Formula	Space group	Case	Method	Result
SnGa5Ba5	P-6m2	+3.6% biaxial strain parallel to (0001), zero out-of-plane strain	PET-OMAD-S (machine-learned potential)	elastic strain energy 13.34 meV atom⁻¹; mean in-plane normal stress in the tension-positive convention 1.779 GPa
CdAg2SiS2Se2	C2	+1.6% (001) biaxial strain	DFT-HSE06	atomic volume 24.3 Å3/atom